According to r2SCAN+U, MoTaFeO6 (P42nm) has a bulk modulus of 203 GPa.

At the r2SCAN level, Au3Sr3Si (C2/m) shows a mean Bader charge (Sr) of 1.39 e, a mean Bader charge (Au) of -1.30 e and a mean Bader charge (Si) of -0.29 e.

At the r2SCAN+rVV10 level, TiLiRbCl6 (P312) shows an energy above hull of 46 meV/atom, a cohesive energy of 3.74 eV/atom and a density of 2.34 g/cm³.

At the r2SCAN+rVV10 shifted to the HSE06 gap level, C10H10F2S2 (P-1) shows a refractive index at 589 nm (at 52° from b) of 1.71, a refractive index at 589 nm (at 37° from a) of 1.83 and a refractive index at 589 nm (at 40° from b) of 1.92.

At the r2SCAN+rVV10 level, O2Bi2F7 (C2/m) shows a states at the Fermi level per eV per atom of its element (Bi 6s) of 0.27, a states at the Fermi level per eV per atom of its element (Bi 6p) of 0.012, a states at the Fermi level per eV per atom of its element (O 2p) of 1.63 and a states at the Fermi level per eV per atom of its element (F 2p) of 0.18.

At the r2SCAN+rVV10 shifted to the HSE06 gap level, Ba2SeS (Pmmn) shows an onset of direct absorption at 1 per μm of 3.06 eV, a calculated onset above band gap of 0.17 eV, an onset of direct absorption at 10 per μm of 3.36 eV, a direct absorption at 589 nm of 0.00 per μm and an efficiency of an ideal solar cell 0.5 μm thick by direct absorption of 3.7 %.

At the r2SCAN level, B2 AuYb shows an electrons per atom (filled shells, Yb 5d) of 1.9, a band centre from the Fermi level (filled shells, Yb 5d) of -3.11 eV, an electrons per atom (filled shells, Yb 4f) of 13.7, a band centre from the Fermi level (filled shells, Yb 4f) of -0.35 eV, an electrons per atom (filled shells, Au 5d) of 9.6 and a band centre from the Fermi level (filled shells, Au 5d) of -4.96 eV.

According to r2SCAN, InIrZr2 (P4/mmm) has a mean interband ε2 from 800 to 2500 nm of 33.

According to r2SCAN, Ca2MgZn (Cmcm) has an absorption of a small sphere in water (400 to 700 nm) of 40 μm²/μm³ and an absorption of a small sphere in water (700 to 1350 nm) of 3.9 μm²/μm³.

According to GW (G₀W₀@r2SCAN), Ag2SiS3 (Cmc21) has a calculated band gap of 2.48 eV.

According to r2SCAN, Al2Ni3Ba (P6/mmm) has a plasma frequency of 4.40 eV, a rms Fermi velocity of 5.80 ×10⁵ m/s, a resistivity times mean free path of 16.2 ×10⁻¹⁶ Ω m², a lowest plasma frequency of 2.64 eV, a highest plasma frequency of 6.63 eV and a resistivity times mean free path along best axis of 8.01 ×10⁻¹⁶ Ω m².

At the r2SCAN level, SnNb14Ta (P4/mmm) shows a mean Bader basin volume (Ta) of 19.0 Å³, a mean Bader basin volume (Nb) of 17.9 Å³ and a mean Bader basin volume (Sn) of 23.3 Å³.